V_Al–H complex near the a-Al2O3/a-InGaZnO4 interface, 1.8 angstroms inside the Al2O3 (amorphous) from interface 1
functional: HSE06
remark: one site in one model; includes a wider rearrangement of the stack; not checked against measurements
binding energy versus interstitial H 5.2 Å into amorphous Al2O3, positive if bound, n-type limit with EF at the a-InGaZnO4 CBM: 1.23 eV